Computed values

AlGeTaO6 [P42nm] by r²SCAN => magnetic moment 0.00 μ_B/atom
RbTlCdSe$_3$ [C2/c] by r²SCAN+rVV10 => mass per unit volume 5.50 g/cm³, formation energy with respect to competing phases 3 meV per atom, E$_{coh}$ 2.89 eV/atom
BeInAlSiAs$_4$ [I$\bar{4}$] by r²SCAN+rVV10 with the gap of HSE06, with independent particles => largest principal value of the long-wavelength refractive index n$_∞$ 3.10, oscillator energy in the single-oscillator model of refractive index dispersion 4.6 eV
Li5Sn2 [R-3m] by r²SCAN, from the optical spectrum => ħω_p (Drude) 4.23 eV
Sr$_2$Ti$_3$SnO$_9$ [Pm] by r²SCAN => magnetic moment 0.00 μ_B/atom
δ-AlO(OH) [Pmn2$_1$] by r²SCAN, of the electrons alone, at long wavelengths => double refraction 0.065, refractive index 1.735 [experiment: AlO(OH) (diaspore, Pnma): size of the birefringence 0.048 (at 589 nm, gamma minus alpha); AlO(OH) (boehmite, Cmcm): refractive index 1.66 (average index)]
LiCuO2 [P21/c] by r²SCAN+U => shear elastic modulus 60 GPa, E 147 GPa
Zn11(CN2)10(OH)F [Imm2] by r²SCAN+rVV10 => formation energy per atom -0.30 eV/atom
Zn$_4$SbAsI$_2$ [I$\bar{4}$2m] by HSE => calculated minimum direct band gap 2.17 eV
Na$_5$Cu$_3$Ti$_4$O$_{12}$ [C2/m] by r²SCANh => calculated minimum direct band gap 2.47 eV, mass per unit volume 4.23 g/cm³, formation energy with respect to competing phases 13 meV per atom
yttrium bismuth aluminum oxide Y3BiAl2O9 [P21/c] by r²SCAN => cell volume per atom 14.0 A^3/atom
Fe$_3$RuS$_8$ [P2/m] by r²SCAN+rVV10 => cell volume per atom 13.9 A^3/atom
PbSn$_3$Se$_4$ [P2$_1$/m], temperature: 900, bands: hse06, carriers: electrons, doping: 19 by phonons at Γ and the response to a field (r²SCAN+rVV10) => zero-frequency dielectric constant ε(0) given to AMSET 34.2, ħω_po 21 meV
Ta$_2$Ru$_4$ZnSn [P4/mmm], (111) face by r²SCAN => work function 4.05 eV
2H-NbSe$_2$ by r²SCAN => volume-normalized absorption cross-section of a small spherical particle in water, averaged over λ = 400–700 nm 7.6 μm² per μm³
Sr$_6$GeN$_2$Se [Pmn2$_1$] by HSE => cell volume per atom 26.8 A^3/atom
AuBe2 [Fd-3m], (211) surface by r²SCAN => work function 4.91 eV
SrOs3RhB4 [P-1] by r²SCAN => cell volume per atom 12.8 A^3/atom
Ca2Mg3ZnP4 [P-3m1] by r²SCANh => total (electronic + ionic) dielectric constant 14.4
ScAsO$_4$ [Cmmm] by r²SCAN, Reuss's bound at 300 K => r2SCAN-calculated K$_{Reuss}$ at 300 K 189.3 GPa
LiCuAs3P [P21] by r²SCAN+rVV10 => cell volume per atom 19.0 A^3/atom
Li$_2$Ag [P6/mmm], (11$\bar{2}$2) face by GGA-PBEsol (remark: perhaps lowered by a distortion) => γ$_{surf}$ 0.74 J m⁻²
KTe$_2$ [C2/c] by r²SCAN => mass per unit volume 4.18 g/cm³, formation energy with respect to competing phases 32 meV per atom, E$_{coh}$ 2.49 eV/atom
Al$_2$O$_3$ [C2/m], temperature: 300 by Boltzmann equation in PET-MAD, on a structure that the potential relaxed and DFT didn't => coherence (tunnelling) conductivity normalised to total κ$_L$ at 300 K (BTE, MLIP force constants) 1.22 %, fraction of the scattering of heat-carrying phonons arising from four-phonon (4ph) processes at 300 K in a Boltzmann transport calculation with a machine learning interatomic potential (MLIP) 3.4 %, mean free path above which phonons carry half of the heat at 300 K (Boltzmann transport, machine-learned potential) 44.2 nm, lattice thermal conductivity along the a axis at 300 K from the Boltzmann transport equation with a machine learning interatomic potential 25.71 W/m-K, lattice thermal conductivity along the b axis at 300 K from the Boltzmann transport equation with a machine-learning potential 45.49 W/m-K, c-axis lattice thermal conductivity at 300 K from the Boltzmann transport equation with a machine-learned potential 36.67 W/m-K [experiment: Al2O3 (corundum, R-3c): thermal conductivity 0.3 W/(cm K) (in the basal plane, 298 K); Al2O3 (sapphire, R-3c): thermal conductivity 40 W/(m K) (single crystal, along c, 298 K)]
MoTe$_3$O$_9$ [P2$_1$], (001) face by r²SCAN+rVV10 => ionization potential (IP) 6.42 eV
aurostibite (AuSb$_2$) by r²SCAN => mass per unit volume 9.58 g/cm³, formation energy with respect to competing phases -48 meV per atom, E$_{coh}$ 2.90 eV/atom, N(E$_F$) 0.42 per eV per atom [experiment: density 9.89 g/cm³ (pyrite type, X-ray density)]
YTe [P6$_3$/mmc] by r²SCAN+rVV10 => unscreened plasma frequency along a 3.15 eV, plasma frequency ω$_p$ along b 3.15 eV, c-axis plasma frequency 4.11 eV, largest principal plasma frequency 4.11 eV
Ta$_3$As$_2$Se [P$\bar{6}$2m], spin-orbit: if heavy by Ziman's formula (on r²SCAN's electron-phonon coupling, with PBEsol's spin-orbit correction) => r2SCAN phonon-limited temperature coefficient of resistivity α at 300 K with any correction for spin-orbit coupling 0.361 % per K
Zn16Zr15TiN32 [P3m1] by r²SCAN, for one domain at 0 K => unsigned longitudinal piezoelectric modulus d in the c direction 1.6 pC/N
Sr$_8$TiSb [P4/nmm], wavelength: 555, thickness: 10 by r²SCAN => minimum plasma energy over polarizations 0.27 eV, median-to-maximum ratio of the plasma frequencies along the three principal axes 1, photon-energy span of the optically clear window above the lowest-lying plasmon mode 0.00 eV, R(555 nm) 60 %, Q$_{LSP}$ (−ε′/ε″) at 555 nm 1.05, lightness index L* 82
MgNi$_2$Ge [Fm$\bar{3}$m] by r²SCAN, Reuss's bound at 300 K => r2SCAN-calculated K$_{Reuss}$ at 300 K 132.1 GPa
GeAs [Fm-3m] by r²SCAN => shear elastic modulus 56 GPa, E 138 GPa